First-principles data

Calculations on copper(II) metavanadate (P21/c, monoclinic) with r2SCAN yield a mean linear thermal expansion at 300 K in the full quasi-harmonic approximation by r2SCAN of 9.7 10⁻⁶/K and a share of the positive part of the expansion at 300 K that modes with a negative Grüneisen parameter cancel, by r2SCAN of 7 %.

When NiO (Fm-3m) is measured, the linear thermal expansion coefficient is 14 10⁻⁶/K. Calculations on nickelous oxide (Fm-3m, cubic) with r2SCAN yield a mean linear thermal expansion at 300 K in the full quasi-harmonic approximation by r2SCAN of 10.2 10⁻⁶/K and a share of the positive part of the expansion at 300 K that modes with a negative Grüneisen parameter cancel, by r2SCAN of 0.00 %.

With r2SCAN, we obtain for Sc2MoSi2 (P4/mbm, tetragonal) a mean linear thermal expansion at 300 K in the full quasi-harmonic approximation by r2SCAN of 8.6 10⁻⁶/K, a share of the positive part of the expansion at 300 K that modes with a negative Grüneisen parameter cancel, by r2SCAN of 0.00 %, a lowest thermal expansion in any direction at 300 K by r2SCAN of 7.2 10⁻⁶/K and a highest thermal expansion in any direction at 300 K by r2SCAN of 10.5 10⁻⁶/K.

Calculations on Mn4GaSe8 (F-43m) with r2SCAN yield a mean linear thermal expansion at 300 K in the full quasi-harmonic approximation by r2SCAN of 15.0 10⁻⁶/K and a share of the positive part of the expansion at 300 K that modes with a negative Grüneisen parameter cancel, by r2SCAN of 0.00 %.